{"compound": "Li2Ba4SrGa2P4H2S2", "space_group": "Imm2", "method": "r²SCAN", "E_f [eV per atom]": -1.2}
{"compound": "Sb2S3 (antimony trisulfide)", "space_group": "R-3m, no. 166", "method": "HSE", "calculated lowest direct bandgap [eV]": 0.69, "calculated SOC-corrected band gap [eV]": 0.58, "experiment": "Sb2S3 (Pnma): smallest direct gap = 1.72 eV (single crystal, optical absorption), band gap = 1.7 eV (0 K)"}
{"compound": "RhVO4 (rhodium vanadate)", "space_group": "P43, no. 78", "method": "Meep, on r²SCAN+U with the gap of HSE06", "wire grid polariser extinction ratio (ER) at 365 nm [dB]": 23.9, "optical transmittance of the wire grid at a wavelength of 365 nm [%]": 66}
{"compound": "ZnGa2GeN4", "space_group": "Pmn21, no. 31", "method": "r²SCAN", "bulk modulus [GPa]": 192}
{"compound": "B3 titanium carbide", "method": "HSE", "net magnetization [μB per atom]": 0.0}
{"compound": "Sc8O7", "space_group": "Fm-3m, no. 225", "system": "spin-orbit: if heavy", "method": "anisotropic Eliashberg theory in r²SCAN", "superconducting transition temperature from anisotropic Eliashberg theory in r2SCAN, including any correction for spin-orbit coupling [K]": 32.2}
{"compound": "ScTaO4 (scandium tantalate)", "space_group": "I41md, no. 109", "method": "r²SCAN", "optical dielectric constant calculated with r2SCAN": 4.78}
{"compound": "W7N", "space_group": "C2/m, no. 12", "method": "r²SCAN", "V/N [Å³/atom]": 14}
{"compound": "Cs9Mg4P4", "space_group": "Cmmm, no. 65", "method": "r²SCAN", "E_f [eV per atom]": -0.5}
{"compound": "Cu8H", "space_group": "P-3m1, no. 164", "method": "r²SCAN+rVV10", "calculated density [g/cm3]": 9.10, "formation energy with respect to competing phases [meV atom⁻¹]": 45, "cohesive energy Ec [eV per atom]": 3.88, "density of states at the Fermi energy [per eV per atom]": 0.26}
{"compound": "2H-LiNbSe2", "space_group": "P63/mmc, no. 194", "method": "HSE06 with spin-orbit coupling where it matters, at 300 K", "n-type DOS effective mass md* at the HSE06 level [m_e]": 1.73}
{"compound": "La4SbO4Cl", "space_group": "Cmmm", "method": "r²SCAN", "E_f [eV per atom]": -3.2}